DFT results

MoSb [P4/nmm] was studied in r2SCAN+rVV10, where its DOS at EF with SOC equals 0.50 per eV per atom.
Within r2SCAN meta-GGA, Ag₅Au₁₂Ga₂ [C2/m] is found to have a DOS at EF with SOC of 0.25 per eV per atom.
Within r2SCAN meta-GGA, La₃CoSn₂ [Pnma] is found to have a DOS at EF with SOC of 0.51 per eV per atom.
Ca₂TiIr₃ [P6₃/mmc] was studied in r2SCAN meta-GGA, where its DOS at EF with SOC equals 0.80 per eV per atom and its atomization energy per atom with SOC equals 5.32 eV atom⁻¹.
Within r2SCAN meta-GGA, Chevrel phase YbMo₆Se₈ is found to have a DOS at EF with SOC of 0.88 per eV per atom.
CaAu₄Al₄ [P4₂/nmc] was studied in r2SCAN meta-GGA, where its DOS at EF with SOC equals 0.32 per eV per atom.
Within r2SCAN meta-GGA, Th₂Au₃Zn [Imm2] is found to have a DOS at EF with SOC of 0.57 per eV per atom.
Within r2SCAN+rVV10, CaLa2CBi [P4/mmm] is found to have a DOS at EF with SOC of 0.48 per eV per atom.
CuInTe2 [Pmn21] was studied in r2SCAN+rVV10, where its DOS at EF with SOC equals 0.00 per eV per atom.
Within r2SCAN+rVV10, SrYBi₂ [R3̄m] is found to have a DOS at EF with SOC of 0.51 per eV per atom.
Within r2SCAN+rVV10, La₄ScTe₇ [Cm] is found to have a DOS at EF with SOC of 0.19 per eV per atom.
Within r2SCAN meta-GGA, Pt₅CuSi [P4/mmm] is found to have a DOS at EF with SOC of 0.69 per eV per atom and an atomization energy per atom with SOC of 5.24 eV atom⁻¹.
Within r2SCAN meta-GGA, MgTi₅Pt₆ [Immm] is found to have a DOS at EF with SOC of 0.66 per eV per atom and an atomization energy per atom with SOC of 5.59 eV atom⁻¹.
FeIr₂ [I4/mmm] was studied in r2SCAN meta-GGA, where its DOS at EF with SOC equals 0.81 per eV per atom and its atomization energy per atom with SOC equals 5.87 eV atom⁻¹.
Within r2SCAN+rVV10, Ba₆Pt₂AuBr₃ [C2/m] is found to have a DOS at EF with SOC of 0.73 per eV per atom.
Within r2SCAN meta-GGA, V₃Cr₃Sn₂ [R32] is found to have a DOS at EF with SOC of 0.35 per eV per atom.